## nitrogen incorporated interstitially at the coincidence phase boundary between (111)-oriented CoSi2 and (111)-oriented cubic (3C) SiC with each terminated by Si, one solute atom per 1.10 nm², matched at 9:13 surface cells, rotated by 13.9°, SiC strained by 1.5% and 1.5%
DFT-r2SCAN results
remark: not checked against measurements; an idealized interface, with no sites tried inside the SiC
free-surface segregation energy from its most stable form, which pushes one Co off its site into an interstice, in bulk CoSi2 (negative if bound) (solute on the CoSi2 fracture surface): -1.41 eV